formula  symmetry  theory  shear modulus μ [GPa]  tensile modulus [GPa]  Poisson's ratio ν  theoretical density [g/cc]  hydrostatic bulk modulus [GPa]  universal anisotropic index  expt.
C14H28CoNa2O20  P-1  r2SCAN+U+rVV10  13.4  34.9  0.30  1.85  24.8  2.1  -
MgO20P4V4  P-1  r2SCAN+U  70.4  173  0.23  3.40  102  0.38  -
scandium chloride (ScCl3)  R-3  r2SCAN+rVV10  9.7  24.6  0.26  2.46  15.6  1.7  density = 2.39 g/cm³ (D0_5 type)
Mn3Ni2Si  Fd-3m  r2SCAN  89.9  221  0.23  6.77  136  0.01  -